First-principles data

cubic Mo (space group Im-3m), substitutional Al-Ti pair (both on Mo sites), 108-site supercell, 3.10 Å apart, on lattice sites 3.15 Å apart, sharing 4 host neighbours by PBEsol on rescaled r2SCAN geometries (remark: the same calculation in r2SCAN missed its lab check on indium's pairs in Cu and Ag) => pair binding energy (positive when binding is favorable) -0.095 eV
HfZrO4 (space group Pc), Ta on Hf's site next to interstitial O, polar orthorhombic phase, Hf and Zr in alternate (001) planes, charge -2, spin 1/2, about C1 symmetry, nucleus: Hf with 8 O at 2.10 to 2.59 Å, 3.32 Å from the atom with the most spin by DD-PBE0 on HSE06 geometries (remark: hardly checked against measurements for such a metal; the isotropic part lacks core polarization) => ¹⁷⁷Hf Fermi contact hyperfine interaction -6.71 MHz, ¹⁷⁷Hf anisotropic hyperfine parameter b (A∥ = a + 2b) 1.05 MHz
bixbyite In2O3 (space group Ia-3), C on O's site, net spin 1 μB at charge +3 and 0 μB at charge +2 by HISS (remark: it has rearranged away from the named sites; a lower state was found; one charge is never the lowest (negative U)) => offset ΔQ of the potential energy curve minima for charge states +3 and +2 6.97 amu^½ Å, maximum atomic displacement between charge states +3 and +2 0.58 Å
O transfer to the surface (RuO4* → RuO3* + O*) on the Al-terminated RuAl(100) slab with a preadsorbed H layer of 16.7 atoms nm⁻², 1.07 nm² cell by rev-vdW-DF2 (remark: this method missed its lab check on clean surfaces' barriers; the surface itself rearranges; the layer rearranges into a higher form than its reference, and a lower one may exist; the saddle has no imaginary mode on a rigid slab) => forward barrier E_a,fwd, referenced to the adsorbed reactant 0.94 eV
Ga-site vacancy close to the interface of Si3N4 on the polar Al0.25Ga0.75N faces, 3.9 Å into the Al0.25Ga0.75N from interface 2, the N face, (000-1), of Al0.25Ga0.75N against Si3N4, at a site bonded to 4 N by HISS (remark: one site in one model; shallow levels aren't counted; a nearby site is lower; a lower state of another sort isn't counted; the defect moves or rebonds away from this site) => energetically favoured charge state with E_F at the top of the Al0.25Ga0.75N valence band 4 e, q (E_F at Al0.25Ga0.75N CBM) -3 e
AlN(10-10) with one NH2 on each surface Al atom and one H on each surface N atom, N atom (in C3H10AlN2O; bonded to H, N and Al; accepting an H bond from N) of the adsorbed product of the step N-AlMe(OiPr)* + N2H4 → N-Al(OiPr)(NHNH2)* + CH4 (earlier: AlMe2(OiPr) monomer binds at N-H and loses Me as CH4), coverage 1.08 per nm² by PBEsol ΔSCF on r2SCAN+rVV10 geometries (remark: not checked against measurements; the product may have lower forms) => N 1s binding energy minus that of N bonded to 2 H and N in gaseous N2H4 -3.18 eV
hexagonal Co (space group P6_3/mmc), He hopping between interstitial positions, ferromagnetic, at the highest saddle for diffusion in three dimensions, He next to 3 Co by RPBE => ħω of He (softer of two modes perpendicular to the path, fixed host) 68 meV, energy ħω of the higher of the two He modes transverse to the diffusion path (frozen lattice) 69 meV
OH-terminated α-cristobalite SiO2(101) with 4.9 single Si-OH groups per nm², band of the rock of CH3 bonded to C (mixed with the twist of CH2 bonded to C and Mo; the higher in wavenumber of 2 such; one mode per cell) at the reacting site after the step O-MoCl4* + BEt3 → O-MoEtCl3* + BEt2Cl (earlier: MoCl5 binds at O-H and loses Cl as HCl), 1.6 nm² cell by rev-vdW-DF2 (remark: not checked against measurements; the product may have lower forms) => infrared intensity per cell for polarization perpendicular to the surface 0.0 km/mol
reaction Ni(tmeda)Cl* + AlH(CH3)2Cl* → Ni(tmeda)(CH3)Cl* + AlH(CH3)Cl* on Al-terminated Ni2Al3(10-11), tmeda: tetramethylethylenediamine by harmonic transition-state theory on optB88-vdW//rev-vdW-DF2 (remark: the same calculation in rev-vdW-DF2 missed its lab check on barriers; a bond is so stretched that an adsorbate may be little more than its pieces; the barrier may be far too high, as the path may not begin at the reactant's lowest pose) => log10 of the backward rate constant in site⁻¹ s⁻¹ at 300 °C and unit coverages 0.0
isolated slab with 8 metal-atom layers built from bulk antipolar Pbca ZrO2 in the (201) orientation, indexed on a 10.1 × 5.3 × 5.1 Å cell, with 6 H2O taken up on each face per 75 Å² cell by r2SCAN+rVV10 (remark: not checked against measurements) => (d_1,2 − d_bulk)/d_bulk for cation planes numbered from the surface (mean over both sides of the slab) -7.2 %, (d_2,3 − d_bulk)/d_bulk for cation planes numbered from the surface (mean over both sides of the slab) 3.1 %, (d_3,4 − d_bulk)/d_bulk for cation planes numbered from the surface (mean over both sides of the slab) -0.6 %, (d_4,5 − d_bulk)/d_bulk for cation planes numbered from the surface (mean over both sides of the slab) 0.8 %
uncovered (111) face of copper, C atom (bonded to 3 H and C; C-C 1.52 Å; one of 2 alike) of intact adsorbed Ti(OiPr)4, coverage 0.67 per nm² by PBEsol ΔSCF on r2SCAN+rVV10 geometries (remark: its lab check passed, but had no case like this; the hole is probably overscreened in this small cell; a charge-transfer final state, so the main line may lie higher) => E_B(C 1s) (E_F = 0, calibrated to one experimental line) 286.32 eV
β-Si3N4(0001) surface terminated with 6.0 NH2 and 6.0 NH per nm², gain peak (mostly the bend of NH bonded to Hf and Si) in the infrared difference spectrum (after less before, reacting groups only, field normal to the surface, 20 cm-1 line width) of the step N-H* + N-HfCl3* → (N)2HfCl2* + HCl (earlier: HfCl4 binds at N-H and loses Cl as HCl), 1.5 nm² cell by r2SCAN+rVV10 (remark: such values missed their lab check in r2SCAN+rVV10; the product may have lower forms) => wave number (harmonic) 1064 cm⁻¹
orthorhombic HfO2 (space group Pca2_1), Ti-Si pair (Ti(Hf)–Si(Hf)), in its lowest form at each charge by DD-r2SCAN (remark: the spin is unsure; its two charges lie on unlike sites or axes; not checked against measurements) => (-2/-1) defect level above the top of the valence band 5.52 eV, shift per unit pressure of the (-1/-2) defect level measured from the valence band edge, E_T − E_V 53 meV/GPa, ∂(E_CBM − ε(-1/-2))/∂P -41 meV/GPa
3C-SiC (space group F-43m), Au on Si's site, net spin 2 μB at charge -1 and 1 μB at charge -2 by DD-r2SCAN (remark: the spin is unsure; such values missed their lab check) => full width at half maximum of the emission band at 0 K for hole capture at charge -2 0.30 eV
polar orthorhombic (Pca21) Hf0.5Zr0.5O2 with Sc on 12.5% of the cation sites and W on 6.25% of the cation sites, stress-free, one quasi-random Hf13Zr13Sc4W2O64 cell, uniform polarization reversal with the polar and spacer layers swapping roles by r2SCAN meta-GGA (remark: the same calculation in r2SCAN+rVV10 missed its lab check; another path to the same state is lower; real films switch at far lower fields) => theoretical intrinsic coercivity from the steepest slope of the polarization-reversal path, forward 10.3 MV/cm, intrinsic coercive field from max. dE/dP along the path, backward switching 12.4 MV/cm
rutile SnO2 (space group P4_2/mnm), Cr atom occupying a Sn lattice site (Cr(Sn)), charge +1, spin 1/2, about D2h symmetry, nucleus: Cr with 6 O at 1.89 to 1.90 Å, part of the defect and with the most spin by DD-PBE0 on HSE06 geometries (remark: transition-metal guests' couplings missed their lab check; the ground state is unsure; the orbital term is left out, and may be large) => isotropic ⁵³Cr hyperfine coupling constant 30.9 MHz, axial part (A∥ − A_iso)/2 of the ⁵³Cr hyperfine tensor 25.0 MHz
added fluorine atom in amorphous Ir45Ta55, in one cell, at the highest saddle of the easiest endless path, with nearby atoms Ta 2.04, Ta 2.09, Ta 2.26 Å away by r2SCAN meta-GGA (remark: a learned potential made the glass) => F Bader charge -0.82 e, rough estimate of the partial volume of fluorine 11.4 Å^3, largest shift in a host atom's position (one tantalum atom) 0.77 Å
reaction IrCl(CO)3* → Ir(CO)3* + Cl* on Si-terminated IrSi(011) (axes b < a < c) precovered with 3.8 N(CH3)2 per nm², 1.57 nm² cell by RPBE//rev-vdW-DF2 (remark: any barrier to entering the layer is left out) => TS energy vs. gas-phase reactant 0.53 eV
amorphous In-Ga-Zn oxide (In:Ga:Zn = 5:1:6), In atom (with a share of the trapped electrons; neighbours O at 2.10, 2.13, 2.22 and 2.27 Å; nearest metal Zn at 2.84 Å; 2.43 Å from the defect) at an O vacancy holding one H (charge -1; as H on metal; the missing O was bonded to 1 In and 2 Zn; nearest metals Zn at 1.9 Å, Zn at 2.0 Å, In at 2.4 Å, In at 2.7 Å and Zn at 2.8 Å) by LAK on r2SCAN geometries (remark: such values missed their lab check, which had only other elements; a learned potential made the glass; metals trap two of the electrons, and in HSE06 such forms are almost never as stable as charge +1) => quadrupole coupling constant C_Q of ¹¹⁵In 205 MHz, EFG tensor asymmetry 0.38
amorphous In-Ga-Zn oxide (In:Ga:Zn = 3:2:1), nearest metal to an H on metal at an O vacancy holding two H (charge 0) by HSE06 ΔSCF on r2SCAN geometries (remark: not checked against measurements; a learned potential made the glass) => average In 3d binding energy shift for 6 sites occupied by In, with respect to the In average in the defect-free film -0.09 eV, In 3d XPS binding-energy shift from the element's average in the defect-free film (lowest of 6 sites occupied by In) -0.74 eV, highest In 3d core-level shift among 6 In sites, relative to the mean In 3d binding energy of the defect-free film 0.66 eV, dispersion (1 s.d.) of indium 3d core-level shifts among the 6 such sites occupied by indium 0.47 eV
bilayer of H-MoSTe (S-Mo-Te from the bottom) with its upper layer shifted 5/12 of the cell's long diagonal from AbA AbA stacking, sites lettered from the bottom, anions in capitals, AbA BcB is at 1/3 by r2SCAN+rVV10 (remark: not checked against measurements; rough, as the gap is nearly or fully closed) => E − E(AbA BcB) 11.67 meV per unit cell, interlayer gap Δz between the interfacial atomic planes 3.347 Å, electrostatic potential step Δφ across the slab (vacuum above minus below) 2596.4 mV
the reaction RuO(cymene)* → Ru(cymene)* + O* on Ru(10-15) precovered with 8.9 O per nm², 1.69 nm² cell, cymene: p-cymene by harmonic transition-state theory on optB88-vdW//rev-vdW-DF2 (remark: the same calculation in rev-vdW-DF2 missed its lab check on clean surfaces' barriers; the layer rearranges into a lower form than its reference; the layer has a lower arrangement that the search missed; the search may have missed a lower arrangement of the layer) => log10 of the backward rate constant in site⁻¹ s⁻¹ at 300 °C and unit coverages 4.0
Sc-N bond breaking by H3PO4(aq) in ScN modeled as a ScCl2(H2O)-NHSc(OH)2(H2O) cluster, 3 further explicit waters, etchant at 1 mol/L, a path on which the metal first binds the new group by LC-ωPBE-D3(BJ)/SMD//B3LYP-D4 (remark: this method missed its lab check; includes the metal's uptake of water; the metal may hold too few waters; forms with a further bridge, which can be much lower, were left out) => Gibbs free energy of the reactant complex relative to the separated reactants at 25 °C -120.1 kJ/mol, G(TS1) − G(separated reactants) for Sc–O formation at 25 °C -107.9 kJ/mol, Gibbs energy with respect to the infinitely separated reactants of the intermediate with the bond intact and a new group other than water coordinated to the metal at 25 °C -157.4 kJ/mol, Gibbs energy ΔG of the post-reactive complex relative to the reactants at infinite separation (25 °C) -204.0 kJ/mol
gas-phase reaction SiH3Br + H2 → SiH4 + HBr by r2SCAN-D4//ωB97X-D3(BJ) => heat of reaction ΔH at 298 K 75.6 kJ/mol
hexagonal Os (space group P6_3/mmc), vacancy-mediated migration of Na, on Os's site, paired with a vacancy of Os by r2SCAN meta-GGA (remark: this method missed its lab check on differences between solutes) => intrinsic diffusion activation energy (equilibrium vacancies) 5.83 eV, diffusion activation energy at constant vacancy concentration 2.55 eV
a-In-W-O (In:W = 5:1) containing an H_i defect, Fermi level at the conduction band minimum, against ½H2 by HSE06 hybrid DFT (remark: a learned potential made the glass; the activation energy is too high, to judge by measurements on In-Ga-Zn oxides) => standard deviation among samples of the sum E_f(most stable site) + long-range E_m, charge +1 0.12 eV
Pca2₁ HfO2 with 18.8% Ho on cation sites, compensated by vacancies on 4.69% of O sites, stress-free, one quasi-random Hf26Ho6O61 cell by r2SCAN+rVV10 (remark: the polar phase is strongly distorted) => volume per cation 33.96 Å^3, d_polar, anion average, referenced to fluorite sites 0.168 Å
Mo(PF3)6 adsorbed on the Cl-precovered (2.4 nm⁻²), Si-terminated (112) surface of tetragonal MoSi2, 1.65 nm² cell by r2SCAN+rVV10//rev-vdW-DF2 (remark: the same calculation in rev-vdW-DF2 missed its lab check on clean surfaces) => adsorption energy E_ads (negative = bound) -0.74 eV, adsorption energy difference from the bare surface (positive if weaker) -0.10 eV
cadmium-doped cubic BN (space group F-43m), 3.12% B-site substitution, 2.7×10²¹ cm⁻³, periodic array of neutral dopants, at the undoped r2SCAN lattice, no spin-orbit coupling by LAK on r2SCAN geometries (remark: not checked against measurements; one dopant per cell can't show mixed charge states) => free-carrier-to-dopant ratio n_free/N_dop (carriers in host bands) 0.00
alpha-quartz GeO2 (space group P3121), Hf on Ge's site, net spin 1 μB at charge +1 and 0 μB at charge 0 by DD-r2SCAN (remark: the carrier changes its orbital on the way; from an extrapolated curve; such barriers missed their lab check, and real ones can be far lower) => classical barrier to hole trapping by the defect in charge state 0, from configuration-coordinate curves 0.00 eV
Si, S-S pair (S(Si)–S(Si)), charge +1, spin 1/2, about D3d symmetry, nucleus: S with 3 Si at 2.29 to 2.30 Å, part of the defect, 2.29 Å from the atom with the most spin, mean of 2 alike by PBEsol on HSE06 geometries (remark: probably depends on the cell's size; sensitive to the k-mesh; the isotropic part lacks core polarization) => ³³S hfcc a_iso 86.4 MHz, uniaxial hyperfine constant (A∥ − a)/2 of sulfur-33 0.40 MHz
surface reaction CH3CH2CH2_ads → CH3CHCH2_ads + H_ads on single-crystal Ir(100) by harmonic transition-state theory on r2SCAN+rVV10//rev-vdW-DF2 (remark: the same calculation in rev-vdW-DF2 missed its lab check on barriers) => log10 of the forward rate constant in s⁻¹ at 200 °C 11.6, log10 of the forward rate constant in s⁻¹ at 300 °C 11.8, log10 of the forward rate constant in s⁻¹ at 400 °C 11.9, log10 of the backward rate constant in site⁻¹ s⁻¹ at 300 °C and unit coverages 4.6